Simulation summary

compound  symmetry  system  theory  remark  result
gaseous W(OMe)  -  name: methoxotungsten  ωB97M-V//ωB97X-D3(BJ)  not checked against measurements  anion VDE 1.19 eV
silicon (100) surface (2×1) whose dimers each carry one hydrogen atom and one OH group, with all the groups on the same side of the row  -  surface O atom (bonded to H and Si, and to Hf of the adsorbate; donating an H bond to O; level with the adsorbate-free surface's top heavy atom) beside intact adsorbed HfI4, coverage 0.85 per nm²  r2SCAN on r2SCAN+rVV10 geometries  -  ground-state QTAIM charge of O -1.50 e; Bader charge on O in the core-hole state, including the charge of the hole -0.99 e
Cu  #225  vacancy-mediated Na diffusion, on Cu's site, paired with a vacancy of Cu  PBEsol on r2SCAN geometries  the same calculation in r2SCAN missed its lab check on differences between solutes  activation energy of diffusion with equilibrium vacancies 1.72 eV; activation energy of diffusion at a fixed vacancy concentration 0.47 eV
interstitial O2 in an amorphous In–Ga–Zn oxide with atomic ratio In:Ga:Zn = 2:1:2  -  mean over sites beside voids, Fermi level at the conduction band minimum, against O2 gas  HSE06  a learned potential made the glass; not checked against measurements, and a related check on crystals missed; without dispersion  charged-state formation energy (q = 0) 1.20 eV; charged-state formation energy (q = -1) 0.60 eV; charged-state formation energy (q = -2) 0.35 eV
Ru  P63/mmc  Li migration by the vacancy mechanism, on Ru's site, paired with a vacancy of Ru  PBEsol on r2SCAN geometries  not checked against measurements  migration barrier in all three dimensions 2.01 eV; peak energy of the highest impurity–vacancy exchange step, measured from the most strongly bound impurity–vacancy pair 0.65 eV; vacancy–solute binding energy, positive for attraction 0.22 eV
dissociative electron attachment to gas-phase TeBr producing Te⁻ and Br  -  -  r2SCAN-D4//ωB97X-D3(BJ)  not checked against measurements  E_th (thermochemical, 0 K) 0.41 eV
F-adsorbed TiN(100) (θ = 5.6 F/nm², initially adsorbate-free surface)  -  0.71 nm² cell  RPBE//r2SCAN+rVV10  -  φ 5.54 eV; work function change relative to the unmodified surface 2.90 eV
hexagonal BN  -  interstitial Al atom (Al(i)), in the growth that favours it most, with chemical potentials relative to the elements of -0.54 eV for Al  r2SCAN+rVV10 with HSE06 band edges  a lower state may be missing; not checked against measurements  defect formation energy at the valence band maximum (q = +1) 2.87 eV; defect formation energy at the valence band maximum (q = 0) 6.87 eV; defect formation energy at the valence band maximum (q = -1) 11.44 eV; defect formation enthalpy with the Fermi energy at midgap 5.63 eV
hydroxylated m-ZrO2(-111) slab with 4.5 bridge-bonded OH per nm² of surface  -  Zr atom (in C7H12NOZr; bonded to O, N and 5 C, and to 2 O of the surface) of the adsorbed product of the step O-Zr(C5H5)(NMe2)2* + H2O → O-Zr(C5H5)(NMe2)(OH)* + HNMe2 (earlier: ZrCp(NMe2)3 binds at O-H and loses NMe2 as HNMe2), coverage 0.75 per nm²  PBEsol ΔSCF on r2SCAN+rVV10 geometries  not checked against measurements; the product may have lower forms; less sure for a transition metal in a compound  core-level Zr 3d5/2 binding-energy shift (relative to Zr bonded to 3 N and 5 C in gaseous ZrCp(NMe2)3) 0.42 eV
otherwise H-saturated Ge(110) surface  -  band of the bend of GeH bonded to three Ge (4 modes per cell) at the reacting site after the step SiH3CH3(g) → SiH2CH3* + H* (at two bonded surface atoms (bare Ge and bare Ge)), 1.4 nm² cell  r2SCAN+rVV10  not checked against measurements; this method's intensities are noisy on Si and Ge, and weak ones by twofold or more; the product may have lower forms  I_IR per cell (E ⊥ surface) 4.2 km/mol
the gas-phase dissociative electron attachment e⁻ + IrCl(PF3) → IrCl⁻ + PF3  -  -  PBE0-D3(BJ)//ωB97X-D3(BJ)  not checked against measurements; a ground state's spin is unsure  E_th (thermochemical, 0 K) 0.71 eV
one Ni atom on free-standing monolayer 1H-MoS2 with Nb in place of one Mo  -  -  HSE06+rVV10 on r2SCAN+rVV10 geometries  not checked against measurements; the path crosses beside the opening  through-sheet diffusion barrier from where the atom lands 3.92 eV
bare Mo(110)  -  C atom (in C6H16NSi; bonded to H, N and 2 C; one of 2 alike) of reacted SiH3(NiPr2) (split into C6H16NSi (on Mo) and H (on Mo)), coverage 0.89 per nm²  PBEsol ΔSCF on r2SCAN+rVV10 geometries  not checked against measurements; other products may be lower; the hole is probably overscreened in this small cell; a charge-transfer final state, so the main line may lie higher  core-level C 1s binding-energy shift (relative to C bonded to H, N and 2 C in gaseous SiH3(NiPr2), after adding the adsorbate-free surface's work function) -0.61 eV
a-Al2O3 with 7.2 F/nm²  -  ligand transfer F* + SnCl4 → Cl* + SnFCl3, which hands Cl to a top Al atom (originally bonded to 2 O and 2 F), 1.11 nm² cell  ωB97M-V//r2SCAN+rVV10  r2SCAN+rVV10 missed its lab check on barriers; a higher saddle may lie on the way; a lower path may exist; one patch of a glass that a learned potential made; the surface is metastable, as it has a lower form  energy barrier from the adsorbed state 0.81 eV; E_TS relative to the separated reactants 0.03 eV; activation energy of the reverse reaction, measured from the adsorbed products 0.62 eV; overall activation energy with desorption included, taken as the largest climb from any state to a later one 1.34 eV
one Cl atom replacing one O atom in amorphous In-Ga-Zn oxide (In:Ga:Zn atomic ratio 2:3:1)  -  at an O site originally bonded to Ga at 1.84 Å, Ga at 1.87 Å, In at 2.07 Å  r2SCAN  a learned potential made the glass; not checked against measurements; one site in one model  energy of the oxygen vacancy filling reaction with half a molecule of Cl2 (defect charge 0 unfilled and +1 filled, Fermi level at the conduction band minimum, negative if favoured) -1.15 eV; energy of the oxygen vacancy filling reaction with half a molecule of Cl2 (defect charge +2 unfilled and +1 filled, Fermi level at the conduction band minimum, negative if favoured) -2.24 eV
gas-phase dissociative electron attachment e⁻ + SiMe3I → SiMe3⁻ + I  -  -  CCSD(T)//ωB97X-D3(BJ)  not checked against measurements  E_th (thermochemical, 0 K) 2.56 eV
InGaZnO4 (R3m) with W on 11.1% of the Ga sites (1.4×10²¹ cm⁻³)  -  crystal with Ga and Zn in separate layers, periodic array of neutral dopants, at the undoped r2SCAN lattice, site symmetry m, no spin-orbit coupling  LAK on r2SCAN geometries  not checked against measurements; another form is close in energy, and other methods may prefer it  mean energy of the second-lowest majority-spin W d level in the conduction band (above the valence band edge) 3.87 eV; bottom of the second-lowest majority-spin W d level in the conduction band (above the valence band edge) 3.77 eV; top of the second-lowest majority-spin W d level in the conduction band (above the valence band edge) 3.97 eV; filling of the second-lowest majority-spin W d level in the conduction band 0.0 %; share on W of the second-lowest majority-spin W d level in the conduction band 65 %
the gas-phase ion-pair formation e⁻ + InF3(NHMe2) → InF2(NHMe2)⁺ + F⁻ + e⁻  -  -  B2GP-PLYP-D3(BJ)//ωB97X-D3(BJ)  not checked against measurements  E_th (thermochemical, 0 K) 8.68 eV
methylated a-SiO2 (SiOCH model) with 2.8 Si-CH3 and 1.4 OH per nm²  -  reaction [C4H7O2]* + Ru(tmm)(CO)3 → [C4H7O2]Ru(tmm)(CO)2* + CO (Ru(tmm)(CO)3 = tricarbonyl(trimethylenemethane)ruthenium) at a full inhibitor layer of butanoic acid (bound by nPrCOOH + OH* → C4H7O2* + H2O; 0.7 per nm²), 1.45 nm² cell, gas at 10 Pa  transition-state theory on rev-vdW-DF2//r2SCAN+rVV10  not checked against measurements; an unconfirmed saddle; one patch of a glass that a learned potential made; the slab may have a lower form; with estimated vibrations  log10 of the net rate per site in s⁻¹ at 150 °C, ignoring competing reactions -18.0; log10 of the net rate per site in s⁻¹ at 250 °C, ignoring competing reactions -14.7; log10 of the net rate per site in s⁻¹ at 350 °C, ignoring competing reactions -12.4
gaseous ZrMeCl⁺  -  doublet, cation of: chloro(methyl)zirconium  ωB97X-D3(BJ)  -  distance between the zirconium and carbon atoms 2.122 Å; distance between the zirconium and chlorine atoms 2.252 Å; angle subtended at Zr by C and Cl 105 degrees
In-Ga-Zn oxide (amorphous, 1:3:6 metal atomic ratio)  -  In atom (neighbours O at 2.10, 2.12, 2.16, 2.19 and 2.35 Å; nearest metal Ga at 2.87 Å; 3.74 Å from the defect) at an O vacancy (charge +2; the missing O was bonded to 2 Ga and 1 Zn; nearest metals Ga at 1.8 Å, Zn at 2.0 Å, Ga at 2.7 Å, Zn at 3.0 Å and Zn at 3.5 Å)  HSE06 ΔSCF on r2SCAN geometries  not checked against measurements; a learned potential made the glass; includes a lasting rearrangement of the glass; without the cell's charged background, about 0.2 eV higher per unit of positive charge  core-electron binding energy shift ΔCEBE of In 3d from the In mean in the defect-free film 0.60 eV
Al  #225  Ti_Al-B_i pair, 108-site supercell, 2.18 Å apart, sharing 4 host neighbours, B beside 5 Al  PBEsol on rescaled r2SCAN geometries  not checked against measurements; takes r2SCAN's k-mesh correction, which is too large for this functional; the interaction reaches far, so further shells and periodic images may matter  E_b (positive if bound) 0.251 eV
amorphous In-Ga-Zn oxide (In:Ga:Zn = 1:3:2)  -  O atom (bonded to 1 In, 2 Ga and 1 Zn; 3.22 Å from the defect) at an O vacancy (charge 0; the missing O was bonded to 3 In and 1 Ga; nearest metals Ga at 1.7 Å, In at 2.2 Å, In at 2.5 Å, In at 2.6 Å and Zn at 3.1 Å)  LAK on r2SCAN geometries  such values missed their lab check; a learned potential made the glass  C_Q(¹⁷O) -1.77 MHz
interfacial Si vacancy (V_Si) at SiO2/Si(001), model 3  -  0.6 Å into the Si from interface 2, at a site bonded to 2 O + 2 Si  TASK  one site in one model; one charge is only metastable; includes a wider rearrangement of the stack; not converged with the cell's size; the same calculation in HSE06 missed its lab check  +2/+1 trap level above the silicon valence band edge -1.88 eV; +1/0 trap level above the silicon valence band edge -0.08 eV; 0/-1 trap level above the silicon valence band edge 1.52 eV; 0/-2 trap level above the silicon valence band edge 1.20 eV
gaseous SiH3Et  -  name: ethylsilane  ωB97M-V without VV10//ωB97X-D3(BJ)  not checked against measurements  α_iso (static, electronic) 8.20 Å3
monoclinic P21/c ZrO2 co-doped with Sc (6.25%) and Ta (6.25%) on the cation sublattice  -  stress-free, one quasi-random Zr28Sc2Ta2O64 cell  r2SCAN+rVV10  -  mean static dielectric constant at fixed strain 20.1; lowest principal static dielectric constant at constant strain 16.2; intermediate principal clamped static permittivity ε^S 21.2; ε_max^S (static, largest principal value) 22.8
interstitial oxygen close to the interface between Al2O3 and GaN(0001)  -  3.1 Å into the amorphous Al2O3 from interface 1, the Ga face, (0001), of GaN against Al2O3, bonded to 2 Al + 1 O at charge 0, bonded to 3 Al at charge -2  TASK  one site in one model; the same calculation in HSE06 missed its lab check  thermodynamic charge transition level ε(0/-2) referenced to the GaN valence band maximum 0.29 eV
ligand redistribution AlH(CH3)2(g) + Si2H6(g) → AlH2(CH3)(g) + CH3SiH2SiH3(g)  -  -  PW6B95-D3(BJ)//ωB97X-D3(BJ)  not checked against measurements  H(products) − H(reactants) at 298 K 5.5 kJ/mol
Tl11Cd2Cs5  #38  r2SCAN structure, axes a < c < b  LAK  -  ballistic conductance per unit area across the (111) plane 0.192 ×10¹⁵ S/m²
amorphous HfO2 with 6.7 OH per nm²  -  tetrakis(ethylmethylamido)hafnium adsorbed on a full inhibitor layer of trimethoxy(propyl)silane (bound by Si(nPr)(OMe)3 + H* → SiC5H13O2* + CH4O; 2.5 per nm²), less one molecule per cell,, 1.19 nm² cell, gas at 10 Pa  transition-state theory on r2SCAN+rVV10  not checked against measurements; crowded by its periodic images; one patch of a glass that a learned potential made; with estimated vibrations  log10 of the equilibrium fractional coverage by the intact molecule at 250 °C, ignoring reactions -8.0
B3-type AlN with Er at 33.3% cation-site occupancy  -  stress-free, one quasi-random Al32Er16N48 cell  LDA  not checked against measurements  cell length a 4.598 Å
Si-doped m-ZrO2 (P21/c, 12.5% of cation sites) with layer-by-layer dopant filling of adjacent cation planes normal to the polar phase's c axis  -  stress-free, Zr28Si4O64 cell  PBEsol  not checked against measurements; the monoclinic phase is strongly distorted  shortest pseudocubic lattice parameter 5.029 Å; intermediate pseudocubic lattice constant 5.129 Å; longest edge of the pseudocubic cell 5.357 Å